Compound & Space group & Case & Functional & Remark & top zone-centre optical mode [cm^-1] \\
\hline
Ag1 Au1 Zr1 & No. 107 & on the lattice of TiAgAu & r2SCAN meta-GGA & without LO-TO splitting & 232 \\
scandium tantalate (ScTaO$_4$) & No. 15 & -3.6% biaxial strain in the (001) plane & HSE06 hybrid DFT & without LO-TO splitting & 869 \\